DFT results

Crystal; Symmetry; System; Theory; Remark; Result
α-cristobalite SiO2(101) with 4.9 single silanols per nm²; -; "reaction O-Si(SiCl3)Cl(OH)* + H2O → O-Si(SiCl3)(OH)2* + HCl (co-reactant's ligand exchange; following O-H* + Si2Cl6 → O-Si(SiCl3)Cl2* + HCl and then O-Si(SiCl3)Cl2* + H2O → O-Si(SiCl3)Cl(OH)* + HCl; the grafted Si is bonded to one O of the surface; SiCl3 = trichlorosilyl), 1.63 nm² cell"; r2SCAN+rVV10; "this method missed its lab check on barriers; a higher saddle may lie on the way; a lower path may exist"; "activation energy from the adsorbed state 1.13 eV; ETS relative to the separated reactants 0.34 eV; reverse activation energy relative to the adsorbed products 0.83 eV"
amorphous HfO2 surface at a coverage of 6.7 F atoms per nm²; -; F atom (bonded to Si) of intact adsorbed SiF4, adsorbed at an areal density of 0.84/nm²; r2SCAN on r2SCAN+rVV10 geometries; "one small patch, and a learned potential made the glass; the surface is metastable, as it has a lower form; a bond of the surface opens"; "Bader effective charge of fluorine in the ground state -0.82 e; q_Bader(F) with the core hole (hole charge included) 0.01 e; increase in the adsorbate's Bader electron population with the core hole (an overestimate of the charge transfer) 0.17"
aqueous [La(C6H5O7)(OH)(H2O)5]⁻; -; "square antiprismatic, singlet, ligand bound by 2 carboxyl O, protonated at alcohol O; ligand, in any protonation state: citrate"; B3LYP-D4/C-PCM with no outer waters; -; "shortest La–O bond distance to the ligand's carboxyl O 2.554 angstrom; La–O(ligand carboxyl) bond length (max.) 2.559 angstrom; r(La-OH) 2.427 angstrom; shortest La–OH2 bond length 2.613 angstrom; d_max(La–OH2) 2.796 angstrom"
an extra Fe atom in organosilicate glass (SiCOH) with one methyl group to each Si; -; charge 0, mean over cells' lowest sites; r²SCAN; the glass is a bond-switching model; "net atomic charge of Fe from Bader analysis 1.05 e; total spin moment of the cell 4 Bohr magnetons"
reaction Al(CH3CH(CH2)CH3)3I* → Al(CH3CH(CH2)CH3)3* + I* on Al/Cu-terminated θ-CuAl2(101); -; -; RPBE//rev-vdW-DF2; this method puts whole depositions too far uphill; ΔrE for separately adsorbed species -0.11 eV
Sr-doped monoclinic Hf0.5Zr0.5O2 (P21/c) with Sr on 6.25% of cation sites and charge-compensating vacancies on 3.12% of O sites; -; polar-phase (111) in-plane lattice, ε∥ = +2%, this phase in its lowest-energy epitaxial orientation, single quasirandom Hf15Zr15Sr2O62 supercell; GGA-PBEsol; not checked against measurements; total energy relative to the ferroelectric orthorhombic (Pca2_1) film -3.1 meV per formula unit
platinum dialuminide; Fm-3m, No. 225; fluorite phase, constant 2 GPa hydrostatic tensile prestress, uniaxial tension along [100] with all other stresses relaxed, stress and strain measured from the prestressed state; RPBE; past the first instability in r2SCAN; "true tensile stress at 25% strain 17.6 GPa; true tensile stress at 27.5% strain 19.5 GPa; true tensile stress at 30% strain 21.2 GPa; true tensile stress at 32.5% strain 23.1 GPa; true tensile stress at 35% strain 24.9 GPa; true tensile stress at 37.5% strain 26.4 GPa"
monoclinic gallium oxide; -; lithium-silicon pair (Li_Ga–Si_Ga), charge -1, on the Ga site with 4 O at 1.84 to 1.87 Å and the Ga site with 6 O at 1.94 to 2.07 Å, atom: O with 1 Si at 1.68 Å and 2 Ga at 2.05 to 2.22 Å, 1.7 Å from the defect; r²SCAN; -; "ground-state partial charge on oxygen from Bader analysis -1.51 e; shift in the QTAIM atomic charge of O from its value in the defect-free crystal -0.20 e"
gallium nitride; -; fluorine-lithium pair (F_N–Li_Ga), charge +1, spin 1/2, about Cs symmetry, nucleus: Ga with 4 N at 1.92 to 1.96 Å, 1.95 Å from the atom with the most spin, mean of 2 alike; HSE06; the isotropic part lacks core polarization; "⁶⁹Ga isotropic hyperfine coupling -92.9 MHz; Ga-69 dipolar hyperfine constant A_dip (A∥ = A_iso + 2A_dip) 0.63 MHz"
β-Si3N4(0001) with 6.0 NH2 and 6.0 NH per nm²; -; "C atom (in C6H14O3V; bonded to H, O and 2 C; one of 2 alike) of the adsorbed product of the step N-H* + VO(OiPr)3 → N-VO(OiPr)2* + iPrOH, coverage 0.67 per nm²"; PBEsol ΔSCF on r2SCAN+rVV10 geometries; "not checked against measurements; the product may have lower forms"; core-level C 1s binding-energy shift (relative to C bonded to H, O and 2 C in gaseous VO(OiPr)3) -1.27 eV
a-GaZnO (Ga:Zn = 2:1); -; O atom (bonded to 2 Ga and 1 Zn at 1.81 to 2.08 Å), defect-free quenched configuration #3; r2SCAN with semicore states; "such values missed their lab check; a learned potential made the glass"; ¹⁷O quadrupole coupling constant (C_Q) 3.29 MHz
amorphous In-Ga-Zn oxide (In:Ga:Zn = 2:1:3); -; "O atom (bonded to 2 In and 2 Zn; 3.82 Å from the defect) at interstitial H (charge -1; as a hydroxyl; nearest metals Zn at 2.5 Å, In at 2.5 Å, Zn at 2.5 Å, Zn at 2.6 Å and In at 2.7 Å)"; r²SCAN; "not checked against measurements; a learned potential made the glass; it may ionize in a larger cell; metals trap two of the electrons, and in HSE06 such forms are almost never as stable as charge +1; without the cell's charged background, about 0.2 eV higher per unit of positive charge; with the core hole its sign may differ"; "initial-state O 1s core-level binding energy shift relative to the O average in the defect-free film -0.23 eV; O 1s binding energy shift in the initial-state approximation, relative to the same atom without the defect -0.04 eV"